Calculated properties

| Crystal | Space group | System | Theory | DOS near EF (about ±0.2 eV) [states/eV per atom] |
|---|---|---|---|---|
| ZnTiZr2 | P4_2/mmc | in the unit cell of Zr2TiAu | hybrid DFT (HSE06) | 0.712 |